Calculated properties

We ran TASK on monoclinic Cu₂Ga₂TeS₃ (C2) and found that its directional harmonic mean hole mass ⟨1/mh*⟩⁻¹ is 0.434 m_0.
When monoclinic CaOBr (C2/m) is calculated with DFT-LDA (remark: doubtful), the directional harmonic mean hole mass ⟨1/mh*⟩⁻¹ is 1.134 m_0.
We ran r²SCAN on Al3In3Ga2P2As6 (Cm) and found that its directional harmonic mean hole mass ⟨1/mh*⟩⁻¹ is 0.212 m_0 and its formation energy referenced to the P3m1 phases of In₃GaPAs₃ and Al₃GaPAs₃ is 2.011 meV atom⁻¹.
We ran GGA-PBEsol on rhombohedral BeZn₃Se₃S (R3m) and found that its directional harmonic mean hole mass ⟨1/mh*⟩⁻¹ is 0.335 m_0, its isotropic shear modulus μ (Hill approximation) is 34.74 GPa, its isotropic Young's modulus in the Voigt–Reuss–Hill (VRH) scheme is 89.72 GPa, its maximum zone-centre phonon frequency ω_max of the modelled cell is 477.1 cm^-1, its formation energy referenced to the P-43m phases of BeZn₃Se₄ and BeZn₃S₄ is 7.544 meV atom⁻¹ and its polycrystalline Poisson's ratio ν (Hill average) is 0.291.
We ran r2SCAN+D3(BJ) on a 2D form of monoclinic InSbSe (Pm) (thickness 1 layer) and found that its directional harmonic mean hole mass ⟨1/mh*⟩⁻¹ is 3.351 m_0.
When a sheet of Sn3Pt2S10 (C2/m) (1 layer) is calculated with r2SCAN+D3(BJ), the directional harmonic mean hole mass ⟨1/mh*⟩⁻¹ is 0.582 m_0.
When a 2D form of orthorhombic ordered GeS₀.₅Te₀.₅ (Pmc2₁) (2 layers thick) is calculated with rVV10, the directional harmonic mean hole mass ⟨1/mh*⟩⁻¹ is 0.433 m_0.
We ran r²SCAN on monoclinic AuGaGeSe₄ (C2) and found that its directional harmonic mean hole mass ⟨1/mh*⟩⁻¹ is 0.266 m_0.
When triclinic Bi₃Sb₃Se₄S₂Te₃ (P1) is calculated with rev-vdW-DF2, the directional harmonic mean hole mass ⟨1/mh*⟩⁻¹ is 0.247 m_0 and the formation energy referenced to the P-1 phases of Bi₆Se₄S₂Te₃ and Sb₆Se₄S₂Te₃ is -1.357 meV atom⁻¹.
We ran r²SCAN on ScIn3AlN5 (Imm2) and found that its directional harmonic mean hole mass ⟨1/mh*⟩⁻¹ is 0.732 m_0.
When monoclinic AgAlSTe (Cc) is calculated with GGA-PBEsol, the directional harmonic mean hole mass ⟨1/mh*⟩⁻¹ is 0.315 m_0, the isotropic shear modulus μ (Hill approximation) is 19.23 GPa, the isotropic Young's modulus in the Voigt–Reuss–Hill (VRH) scheme is 52.10 GPa, the maximum zone-centre phonon frequency ω_max of the modelled cell is 415.0 cm^-1, the polycrystalline Poisson's ratio ν (Hill average) is 0.355 and the longitudinal sound speed in the polycrystalline material is 4.170 km/s.
We ran rMS-RPBEl on MgYCuP2 (P3m1) and found that its directional harmonic mean hole mass ⟨1/mh*⟩⁻¹ is 0.286 m_0.